CH₃CH₂CHC* dissociation to CH₃CHCHC* + H* at the (101̄1) surface of ruthenium | rev-vdW-DF2 (remark: this method missed its lab check) | activation barrier from the adsorbed reactant 0.22 eV
elementary step Mo(CO)₆* → Mo(CO)₅* + CO* on Mo(110) at an O precoverage of 11.4 nm⁻², 1.75 nm² cell | optB88-vdW//rev-vdW-DF2 (remark: the same calculation in rev-vdW-DF2 missed its lab check on clean surfaces' barriers; the layer rearranges into a higher form than its reference, and a lower one may exist; the layer has a lower arrangement that the search missed) | activation barrier from the adsorbed reactant 0.51 eV